C6H3F3 (C2/c), at 1 GPa / DFT-LDA / electron effective mass m*: 3.22 m0
tetragonal TiZn2O4, -0.75% equibiaxial strain in (001) / r2SCAN meta-GGA / electron effective mass m*: 1.76 m0
C6Cl2N2S4 (No. 14) / HSE06+D3 / electron effective mass m*: 1.65 m0
GeSe2 (No. 122), at p = 4 GPa / DFT (PBEsol) / electron effective mass m*: 0.34 m0
Sc2In3BN6 (P3m1) / r2SCAN meta-GGA / electron effective mass m*: 0.37 m0
NbTaK2O6 (No. 8), +2% [001] uniaxial strain, lateral dimensions fixed / DFT (PBEsol) / electron effective mass m*: 0.60 m0
WTiRb2N4 (No. 82), +1% equibiaxial strain in (001) / LAK / electron effective mass m*: 0.58 m0
CdPb5SeTe5 (No. 156), in the Pb5ZnSeTe5 lattice / HSE06 hybrid DFT / electron effective mass m*: 0.19 m0
TiKRbCl6 (No. 82) / LAK (remark: doubtful) / electron effective mass m*: 2.58 m0
C8H8BrNSe2 (No. 4) / r2SCAN+D3(BJ) / electron effective mass m*: 2.29 m0
Cd4GeSiO8 (P2/m), on the lattice of Cd4SnSiO8 / r2SCAN meta-GGA / electron effective mass m*: 0.18 m0
Tl6OSe2 (P-3m1) / r2SCAN meta-GGA / electron effective mass m*: 0.20 m0
Na5HF4 (C2/m) / r2SCAN meta-GGA / electron effective mass m*: 0.71 m0
C6H2B2Cl2O4 (No. 2), at p = 2 GPa / r2SCAN+D4 / electron effective mass m*: 1.56 m0
Sr2TeSeV4O16 (No. 12), at p = 3 GPa / r2SCAN meta-GGA / electron effective mass m*: 1.16 m0
C30H18 (No. 14), at p = 2 GPa / rVV10 (remark: doubtful) / electron effective mass m*: 1.77 m0
AlAsO4 (No. 20), -1% equibiaxial strain in (001) / DFT (PBEsol) / electron effective mass m*: 0.55 m0
Ga2CdZn3N2O4 (No. 1) / r2SCAN meta-GGA / electron effective mass m*: 0.16 m0
InScN2 (No. 156), ε_[0001] = -1.2%, uniaxial / r2SCAN+rVV10 / electron effective mass m*: 0.21 m0
Ca2LaAgSe4 (Cmmm) / DFT (PBEsol) (remark: doubtful) / electron effective mass m*: 0.55 m0
CsGeO6Cl (No. 149), ε_[11-20] = -0.8%, uniaxial / mBEEF / electron effective mass m*: 0.75 m0
C7H6ClN3O4S2 (P1), +1% biaxial strain in the (001) plane / HSE06+D3 (remark: doubtful) / electron effective mass m*: 4.62 m0
YCs3F6 (No. 225) / PBEsol+U / electron effective mass m*: 0.47 m0
RuO4 (No. 15), +1% equibiaxial strain in (001) / r2SCAN+rVV10 / electron effective mass m*: 2.30 m0
Ca4As2HBr (R-3m) / HSE06 hybrid DFT / electron effective mass m*: 0.56 m0
LiPbBr3 (Pm-3m) / r2SCAN meta-GGA (remark: doubtful) / electron effective mass m*: 0.22 m0
C4Cl3CoO4Ge (R3), on the lattice of C4Cl3CoO4Sn / LDA+U / electron effective mass m*: 3.66 m0
C4H12Cl2PtS2 (No. 14), at p = 1 GPa / rVV10 (remark: doubtful) / electron effective mass m*: 1.28 m0
C3H20N4S10 (No. 42) / r2SCAN+D3(BJ) / electron effective mass m*: 1.01 m0
AuAgLa2O4 (No. 2) / r2SCAN meta-GGA / electron effective mass m*: 0.62 m0
PbSb2O6 (No. 162) / DFT-LDA / electron effective mass m*: 0.40 m0
Al2CaS4 (No. 97), ε_[100] = +0.8%, uniaxial / DFT-LDA / electron effective mass m*: 0.48 m0